r2SCAN+rVV10 predicts that (001)-oriented polar orthorhombic Hf0.5Zr0.5O2 (space group Pca2_1) between short-circuited (110)-oriented molybdenum electrodes (8 cation planes thick, ordered alloy, bcc Mo strained to fit the film, single domain, polarization counted from cubic fluorite, with Ge in place of all the outermost cations at its top interface, polarized away from the top interface, planes counted from the interface that the polarization points away from) (remark: not checked against measurements; an interface reacted; the film became distorted at an interface) has an average cation Bader charge in cation layer 7 of 2.66 e and an average cation Bader charge in cation layer 8 of 2.32 e.
r2SCAN+rVV10 predicts that a shorted capacitor of polar (Pca21) Hf0.5Zr0.5O2 (001) between O-ended RuO2(100) electrodes (8 cation planes thick, ordered alloy, rutile RuO2 strained to fit the film, abrupt single-domain model, polarization counted from cubic fluorite, with 1/2 H added for each outermost cation at its top interface, polarized away from the top interface, planes counted from the interface that the polarization points away from) (remark: not checked against measurements) has an average cation Bader charge in cation layer 7 of 2.66 e and an average cation Bader charge in cation layer 8 of 2.62 e.